Task: estimate the DD-PBE0 on HSE06 geometries result for the Zr_Ga–Li_Ga pair in beta-Ga2O3 (C2/m, no. 12) (charge +1, spin 1, on the Ga site with 4 O at a mean 1.84 Å and the Ga site with 6 O at a mean 2.00 Å, about C1 symmetry, nucleus: Ga with 4 O at 1.81 to 1.89 Å, 3.54 Å from the atom with the most spin) (remark: the sign means little, as η is near 1).
Answer: quadrupole coupling eQVzz/h of ⁶⁹Ga -23.7 MHz

Q: What does DD-PBE0 on HSE06 geometries give for Fe on Ga's site next to In on Ga's site in wurtzite GaN (P63mc) (charge +1, spin 2, about Cs symmetry, nucleus: Ga with 4 N at 1.93 to 1.96 Å, 3.24 Å from the atom with the most spin, mean of 2 alike)?
A: The quadrupole coupling eQVzz/h of ⁶⁹Ga is 11.5 MHz and the net spin on the atom (in its Voronoi cell) is 0.014 electrons.

Q: What does HSE06 hybrid DFT give for the Zn_Ga–W_In pair in monoclinic Ga1 In1 O4 Zn1 (P2/m, no. 10) (Ga and Zn ordered in rows, charge +1, spin 1/2, on the In site with 6 O at a mean 2.19 Å, about C1 symmetry, nucleus: Ga with 5 O at 1.86 to 2.12 Å, 3.64 Å from the atom with the most spin)?
A: The quadrupole coupling eQVzz/h of ⁶⁹Ga is 18.7 MHz, the field-gradient asymmetry η is 0.14, the net spin on the atom (in its Voronoi cell) is 0.003 electrons, the net s spin on the atom (in its PAW sphere) is 0.002 electrons and the net p spin on the atom (in its PAW sphere) is 0.002 electrons.

Task: estimate the HSE06 hybrid DFT result for the N_O–Ga_Sn pair in tetragonal rutile SnO2 (charge -1, spin 1/2, about C2v symmetry, nucleus: Ga with 5 O at 1.98 to 2.04 Å and 1 N at 2.03 Å, part of the defect, 2.03 Å from the atom with the most spin) (remark: the sign means little, as η is near 1).
Answer: quadrupole coupling eQVzz/h of ⁶⁹Ga 17.2 MHz and field-gradient asymmetry η 0.93